crystal, symmetry, method, alloy formation enthalpy from the P63/mmc parent compounds FeTe and NiTe [meV per atom], Poisson's ratio (Voigt–Reuss–Hill average), vL (polycrystal) [km s⁻¹], S-wave velocity of the polycrystalline material [km s⁻¹], θD from the mean sound velocity [K]
FeNi2Te3, R-3c, GGA-PBEsol, 0.456, 0.298, 4.516, 2.422, 311.5